When molybdenum borocarbide (Cmcm, no. 63) is calculated with revPBE+D3, the bulk modulus is 344 GPa.